Formula  Symmetry  System  Functional  Remark  CBM depth below vacuum [eV]
Mo2SSeTe2  -  two-dimensional (2D) nanosheet  HSE06  doubtful  3.84
MnHfF6  R-3  (10-10) surface, 6.7 Å film  HSE06  -  2.97
rock-salt barium polonide  -  (110) face, 10.0 Å thick film  sX-LDA  -  2.64
Mg5ZnO6  P-4m2  (110) face, 7.9 Å thick film  HSEsol  -  2.66
CuSnSbSe3  P21/m  (110) face, 10.7 Å thick film  PBEsol  -  4.06
NaRhSe2  R-3m  (11-20) face, 7.6 Å thick film  LDA  -  4.46
BaCrS2  P4/nmm  (100) face, 9.1 Å thick film  HISS  doubtful  2.40
SrHfP2  R3m  (11-20) face, 11.5 Å thick film  r2SCAN+SOC  -  3.25
Sr5SnSe6  C2/m  (010) surface, 19.6 Å film  HSE06  -  1.57
InSe2  -  sheet  r2SCAN  -  4.94
FrSnAs  P63mc  (10-10) surface, 7.3 Å film  r2SCAN  -  2.33
Ba2CdB2O6  C2/m  (100) surface, 8.5 Å film  r2SCAN  -  1.14
CdCN2 (cadmium cyanamide)  R-3m  (11-20) face, 15.9 Å thick film  PBEsol  -  2.76
Hf3TiS4Se4  -  two-dimensional (2D) nanosheet  r2SCAN+D3(BJ)  -  5.42
Cu2CrSe4  -  Al substituting for Cu in a sheet, 1 in 8  r2SCAN  -  5.20
LiAuH2  R-3m  (11-20) face, 7.8 Å thick film  rev-vdW-DF2  -  3.97